Simulation summary

Within r2SCAN molecular dynamics, one impact of a neutral 25 eV Ar atom on tetragonal α-cristobalite SiO$_2$(101) with a surface OCH$_3$ coverage of 4.9 per nm² (incident along the normal, aimed at a point 0.1 Å from the highest Si atom, on a line that passes 1.24 Å from H 1.9 Å above the top and 1.33 Å from C 0.8 Å above the top, slab at 0 K, depths below the host's highest atom, negative above it) (remark: the total energy wasn't well conserved; one trajectory, not a mean) is found to have a projectile kinetic energy E$_k$ at time 1.2 fs of 25.01 eV, a projectile kinetic energy E$_k$ at time 7.1 fs of 24.93 eV, a projectile kinetic energy E$_k$ at time 13 fs of 24.40 eV, a projectile kinetic energy E$_k$ at time 19 fs of 22.60 eV, a projectile kinetic energy E$_k$ at time 25.2 fs of 19.37 eV and a projectile kinetic energy E$_k$ at time 33 fs of 12.45 eV.
One impact of a neutral 5 eV Cl atom on Si(100)-(2×1), with one F on each dimer atom (incident along the normal, aimed at a point 0.1 Å from the highest Si atom, on a line that passes 0.59 Å from F 1.5 Å above the top and 0.10 Å from Si at the top, slab at 0 K, depths below the host's highest atom, negative above it) was studied in r2SCAN molecular dynamics (remark: one trajectory, not a mean), where its projectile kinetic energy E$_k$ at time 1.3 fs equals 5.12 eV, its projectile kinetic energy E$_k$ at time 13.2 fs equals 5.08 eV, its projectile kinetic energy E$_k$ at time 25.4 fs equals 4.44 eV, its projectile kinetic energy E$_k$ at time 35.5 fs equals 2.37 eV, its projectile kinetic energy E$_k$ at time 42.6 fs equals 1.34 eV and its projectile kinetic energy E$_k$ at time 67.6 fs equals 1.32 eV.
One impact of a neutral 25 eV Ar atom on hydroxylated monoclinic HfO2(001), with 7.6 bridging OH per nm², after adding 7.6 HF per nm² (incident along the normal, on a line that passes 1.80 Å from H 0.1 Å above the top and 0.96 Å from F 0.9 Å below the top, slab at 0 K, depths below the host's highest atom, negative above it) was studied in r2SCAN molecular dynamics (remark: the total energy wasn't well conserved; one trajectory, not a mean), where its projectile kinetic energy E$_k$ at time 39.6 fs equals 4.01 eV, its projectile kinetic energy E$_k$ at time 59.1 fs equals 0.83 eV, its projectile kinetic energy E$_k$ at time 130.5 fs equals 0.64 eV, its projectile kinetic energy E$_k$ at time 189.2 fs equals 1.05 eV, its projectile kinetic energy E$_k$ at time 214.9 fs equals 1.24 eV and its projectile kinetic energy E$_k$ at time 263.4 fs equals 1.27 eV.
One impact of a neutral 15 eV Ar atom on uncovered amorphous InGaZnO$_4$ surface (incident along the normal, aimed at a point 0.1 Å from the highest In atom, on a line that passes 1.69 Å from O at the top and 0.10 Å from In 1.2 Å below the top, slab at 0 K, depths below the host's highest atom, negative above it) was studied in r2SCAN molecular dynamics (remark: one trajectory, not a mean; a learned potential made the glass), where its projectile kinetic energy E$_k$ at time 54.1 fs equals 5.21 eV, its projectile kinetic energy E$_k$ at time 66.8 fs equals 5.57 eV and its projectile kinetic energy E$_k$ at time 79.3 fs equals 5.60 eV.
One impact of a neutral 25 eV Cl atom on single layer of MoS$_2$ (incident along the normal, on a line that passes 1.44 Å from S at the top and 1.89 Å from S at the top, slab at 0 K, depths below the host's highest atom, negative above it) was studied in r2SCAN molecular dynamics (remark: the total energy wasn't well conserved; one trajectory, not a mean), where its projectile kinetic energy E$_k$ at time 29.9 fs equals 9.98 eV, its projectile kinetic energy E$_k$ at time 39.3 fs equals 6.39 eV, its projectile kinetic energy E$_k$ at time 182.4 fs equals 2.16 eV, its projectile kinetic energy E$_k$ at time 322 fs equals 0.27 eV, its projectile kinetic energy E$_k$ at time 489.9 fs equals 0.05 eV and its projectile kinetic energy E$_k$ at time 700.2 fs equals 0.24 eV.
One impact of a neutral 25 eV Ar atom on pristine (100) facet of MgO (incident along the normal, on a line that passes 1.09 Å from O at the top and 1.11 Å from Mg at the top, slab at 0 K, at the moment of the greatest force on the projectile) was studied in r2SCAN molecular dynamics (remark: the total energy wasn't well conserved; one trajectory, not a mean), where its kinetic energy E$_{kin}$ of the bombarding particle equals 9.36 eV.
One impact of a neutral 25 eV Ar atom on bare Ru(0001) (incident along the normal, on a line that passes 1.49 Å from Ru at the top and 1.54 Å from Ru at the top, slab at 0 K, depths below the host's highest atom, negative above it) was studied in r2SCAN molecular dynamics (remark: one trajectory, not a mean), where its projectile kinetic energy E$_k$ at time 36.4 fs equals 2.62 eV, its projectile kinetic energy E$_k$ at time 74.8 fs equals 1.75 eV, its projectile kinetic energy E$_k$ at time 95.2 fs equals 2.54 eV, its projectile kinetic energy E$_k$ at time 113.2 fs equals 2.89 eV, its projectile kinetic energy E$_k$ at time 147.4 fs equals 3.02 eV and its projectile kinetic energy E$_k$ at time 164.4 fs equals 3.02 eV.
One impact of a neutral 15 eV Ar atom on Si$_{0.5}$Ge$_{0.5}$(100)-p(2×2) (clean, buckled dimers) (incident along the normal, aimed at a point 0.1 Å from the highest atom, which is Ge, on a line that passes 0.09 Å from Ge at the top and 1.84 Å from Ge 1.7 Å below the top, slab at 0 K, depths below the host's highest atom, negative above it) was studied in r2SCAN molecular dynamics (remark: one trajectory, not a mean), where its projectile kinetic energy E$_k$ at time 78.2 fs equals 0.92 eV.
One impact of a neutral 8 eV He atom on bare W(100) (incident along the normal, on a line that passes 1.87 Å from W at the top and 0.60 Å from W 1.5 Å below the top, slab at 0 K, depths below the host's highest atom, negative above it) was studied in r2SCAN molecular dynamics (remark: one trajectory, not a mean), where its projectile kinetic energy E$_k$ at time 21.7 fs equals 1.22 eV, its projectile kinetic energy E$_k$ at time 27.3 fs equals 2.69 eV, its projectile kinetic energy E$_k$ at time 37.7 fs equals 4.57 eV, its projectile kinetic energy E$_k$ at time 45.8 fs equals 6.39 eV, its projectile kinetic energy E$_k$ at time 49.5 fs equals 6.91 eV and its projectile kinetic energy E$_k$ at time 56.5 fs equals 7.24 eV.
One impact of a neutral 25 eV Cl atom on rearranged form of bare β-Si3N4(0001) (incident along the normal, aimed at a point 0.1 Å from the highest Si atom, on a line that passes 0.10 Å from Si 0.6 Å below the top and 1.66 Å from N at the top, slab at 0 K, depths below the host's highest atom, negative above it) was studied in r2SCAN molecular dynamics (remark: one trajectory, not a mean), where its projectile kinetic energy E$_k$ at time 63.7 fs equals 0.59 eV, its projectile kinetic energy E$_k$ at time 96.8 fs equals 0.70 eV, its projectile kinetic energy E$_k$ at time 173 fs equals 0.47 eV, its projectile kinetic energy E$_k$ at time 200.7 fs equals 1.26 eV, its projectile kinetic energy E$_k$ at time 225.7 fs equals 1.07 eV and its projectile kinetic energy E$_k$ at time 295.9 fs equals 0.19 eV.
One impact of a neutral 25 eV Ne atom on bare Mo(110) (incident along the normal, aimed at a point 0.1 Å from the highest Mo atom, on a line that passes 0.10 Å from Mo at the top and 1.47 Å from Mo 2.1 Å below the top, slab at 0 K, depths below the host's highest atom, negative above it) was studied in r2SCAN molecular dynamics (remark: one trajectory, not a mean), where its projectile kinetic energy E$_k$ at time 28.7 fs equals 11.84 eV, its projectile kinetic energy E$_k$ at time 34.7 fs equals 12.18 eV and its projectile kinetic energy E$_k$ at time 40.8 fs equals 12.22 eV.
One impact of a neutral 25 eV Ar atom on Ge(100)-(2×1) surface with all dimers doubly occupied by Cl (one per dimer atom) (incident along the normal, on a line that passes 0.71 Å from Ge 2.6 Å below the top and 1.29 Å from Ge 4.0 Å below the top, slab at 0 K, depths below the host's highest atom, negative above it) was studied in r2SCAN molecular dynamics (remark: one trajectory, not a mean), where its projectile kinetic energy E$_k$ at time 37.6 fs equals 23.32 eV, its projectile kinetic energy E$_k$ at time 43.7 fs equals 22.45 eV, its projectile kinetic energy E$_k$ at time 61.6 fs equals 2.28 eV, its projectile kinetic energy E$_k$ at time 120.4 fs equals 3.07 eV, its projectile kinetic energy E$_k$ at time 174.4 fs equals 3.12 eV and its projectile kinetic energy E$_k$ at time 228.4 fs equals 3.27 eV.